Computed values

[r2SCAN] Ti2HfCN2 [No. 139], Sn-on-Ti substitution (Sn_Ti), 1 in 10: DOS near E_F (about ±0.4 eV) = 0.331 states/eV per atom
[PBE] AlB2-type TaB2 [No. 191], Nb-on-Ta substitution (Nb_Ta), under +0.75% of biaxial strain in the (0001) plane, 1 in 8: DOS near E_F (about ±0.4 eV) = 0.322 states/eV per atom
[optB88-vdW] ZrMoN2 [P-6m2], W substituting for Mo, 25% W: DOS near E_F (about ±0.4 eV) = 0.430 states/eV per atom
[TPSS] Ti3CN2 [No. 164]: DOS near E_F (about ±0.4 eV) = 0.371 states/eV per atom
[LDA] VTi3Si4 [Pmmm], neutral Si-on-V antisite, 32-atom cell: DOS near E_F (about ±0.4 eV) = 0.617 states/eV per atom
[GFN1-xTB (tight binding)] Mo6SnS8 [No. 148] (remark: doubtful: the average over energy may be far from the value at the Fermi level itself, and can even change the other way): DOS near E_F (about ±0.4 eV) = 0.577 states/eV per atom
[rSCAN] Hf3CN2 [P-3m1]: DOS near E_F (about ±0.4 eV) = 0.234 states/eV per atom
[LDA] GeSi14C [No. 156], neutral Si vacancy defect (Vac_Si) (site 6 of 14), 48-atom cell: DOS near E_F (about ±0.4 eV) = 0.143 states/eV per atom
[PBEsol] Zr2RuC [No. 194], neutral Zr interstitial (Zr_i), 32-atom cell: DOS near E_F (about ±0.4 eV) = 0.631 states/eV per atom
[WC] Sn2Si3C4Ge [No. 8]: DOS near E_F (about ±0.4 eV) = 0.097 states/eV per atom
[PBEsol] Ta2W2CN3 [No. 35], Nb-on-W substitution (Nb_W), 1 in 8 (remark: doubtful): DOS near E_F (about ±0.4 eV) = 0.190 states/eV per atom
[PBE] Hf5ZrC3N3 [Cm]: DOS near E_F (about ±0.4 eV) = 0.265 states/eV per atom
[PBEsol] PtPdSi2 [P21/m], neutral Si interstitial, 32-atom cell: DOS near E_F (about ±0.4 eV) = 0.309 states/eV per atom
[r2SCAN+rVV10] TaMoSe3Te [No. 156] (remark: doubtful): DOS near E_F (about ±0.4 eV) = 0.405 states/eV per atom
[r2SCAN] TiMo3C2N2 [No. 164]: DOS near E_F (about ±0.4 eV) = 0.359 states/eV per atom
[r2SCAN] IrCo3 [No. 187]: DOS near E_F (about ±0.4 eV) = 0.866 states/eV per atom, degree of spin polarisation around E_F = -41.40 %, maximum site-projected spin moment = 2.002 μ_B